First-principles data

Formula  Symmetry  System  Method  Remark  Result
Ru(0001), with a quarter layer of O in hcp hollows (2×2)  -  band of the C-H stretch of CH bonded to two C and Ru (10 modes per cell) at the reacting site after the step RuCp2 → Ru(C5H5)* + C5H5*, 1.0 nm² cell  GGA-PBEsol  such values missed their lab check in r2SCAN+rVV10; the product may have lower forms  intensity-weighted average harmonic wavenumber 3150 cm^-1
hydroxylated α-cristobalite SiO<sub>2</sub>(101) (single silanols, 4.9 OH/nm²)  -  band of the Si-O stretch of OH bonded to Hf and Si (mixed with the torsion of OH bonded to Si; 2 modes per cell) at the reacting site before the step Hf-O-H* + SiCl4 → Hf-O-SiCl3* + HCl (earlier: HfCl4 binds at O-H and loses Cl as HCl, then H2O replaces the grafted group's Cl with OH, releasing HCl (three times)), cell area 1.6 nm²  rev-vdW-DF2  such values missed their lab check in r2SCAN+rVV10  intensity-weighted average harmonic wavenumber 821 cm^-1
2H-MoS<sub>2</sub>  P6<sub>3</sub>/mmc  W<sub>Mo</sub>-C<sub>S</sub> associate, 2H polytype, at the measured lattice, charge 0, Cs symmetry, local vibrational mode: the 2nd highest of 3  HSE06 hybrid DFT  -  mode frequency (harmonic) 630 cm^-1
β-phase Si<sub>3</sub>N<sub>4</sub> (0001) surface with areal densities of 6.0 OH/nm² and 6.0 NH/nm²  -  band of the N-H stretch of hydrogen-bonded NH bonded to two Si (2 modes per cell) at the reacting site before the step O-H* + HfCl4 → O-HfCl3* + HCl, cell area 1.5 nm²  GGA-PBEsol  such values missed their lab check in r2SCAN+rVV10  intensity-weighted average harmonic wavenumber 3219 cm^-1